| Formula | Space group | Case | Functional | Remark | Calculated band gap E_g [eV] | experiment |
|---|---|---|---|---|---|---|
| tetragonal NbRu₅RhAl₅ | I-4m2 | - | r²SCAN+rVV10 | - | 0.0 | - |
| MgCdS2 | P3m1 | - | HSEsol | - | 3.0 | - |
| cubic Ti₄Co₃IrP₄ | P-43m | - | evGW0@r²SCAN | - | 1.4 | - |
| orthorhombic Rh₂Cu₃Pt₃ | C222 | in the Rh₂Ir₃Pt₃ lattice | hybrid DFT (HSE06) | - | 0.0 | - |
| PbO2 | Pnma | - | hybrid DFT (HSE06) | doubtful | 0.5 | PbO2 (β, P42/mnm): optical gap = 1.7 eV |
| trigonal K₂Ta₂Se₃S | P3m1 | - | hybrid DFT (HSE06) | - | 1.1 | - |
| Ge2Si3 | Imma | -1% biaxial strain in the (010) plane | DFT (PBEsol) | doubtful: the gap is so narrow that the bands may be crossed or inverted | 0.1 | - |
| HfGa2F8 | C2/m | - | hybrid DFT (HSE06) | - | 5.5 | - |
| SOBr2 | P21/c | at 1 GPa | HSE06+D3(BJ) | - | 3.3 | - |
| Au3NbS3Se | R3m | - | hybrid DFT (HSE06) | - | 1.3 | - |
| orthorhombic Cr₂Se₂ClI | Pmm2 | +3% biaxial (001) strain at constant perpendicular cell length | MVS | doubtful: the gap is so narrow that the bands may be crossed or inverted | 0.0 | - |
| monoclinic BaSiP₂O₈ | C2/m | - | mBJ | - | 8.2 | - |
| tetragonal NbMo₇ | P4/mmm | - | DFT (r2SCAN) | - | 0.0 | - |
| orthorhombic Si₂AsP | Amm2 | - | BEEF-vdW | - | 0.0 | - |
| tetragonal xenon tetrafluoride | I4/m | - | DD-r²SCANH | - | 7.9 | - |
| rhombohedral In₂Ga₃As₂Sb₃ | R3m | - | DFT (PBEsol) | - | 0.0 | - |
| cubic HfMnCoRh | F-43m | +0.5% [001] uniaxial strain | DFT (PBEsol) | - | 0.0 | - |
| orthorhombic CH₃SiNO | Pnma | in the CH₃GeNO lattice | r²SCANh+SOC | - | 7.0 | - |
| okayamalite (Ca₂B₂SiO₇) | - | -1% [100] uniaxial strain | PBE0 | - | 8.5 | - |
| monoclinic C₁₂H₁₆ZnN₂S₈ | C2/m | - | HSE06+D3(BJ) | - | 2.1 | - |
| CdHg2ZnTe4 | I-4 | - | PBEsol+D3(BJ) | - | 0.0 | - |
| rhombohedral Cd₆ZnS₃Te₄ | R3m | - | DFT (PBEsol) | doubtful: the gap is so narrow that the bands may be crossed or inverted | 0.0 | - |
| orthorhombic calcium scandate | Pnma | at p = 10 GPa | hybrid DFT (HSE06) | - | 5.2 | - |
| orthorhombic Cu₂InSn | Pmc2₁ | - | DFT (r2SCAN) | - | 0.0 | - |